First-principles data

formula; system; theory; remark; quadrupole coupling constant C_Q of ¹¹⁵In [MHz]
InGaZnO₄ in a low-density amorphous state at 4.75 g/cm³; "In atom (bonded to 4 O and 1 H; to 5 O without the defect; 1.97 Å from the defect) at an O vacancy holding two H (charge +2; as one H on metal and a hydroxyl; the missing O was bonded to 2 In and 1 Ga; nearest metals Ga at 1.7 Å, In at 2.0 Å, In at 2.4 Å, Ga at 3.3 Å and Zn at 3.8 Å)"; HSE06 on r2SCAN geometries; "such values missed their lab check, which had only other elements; a learned potential made the glass"; -91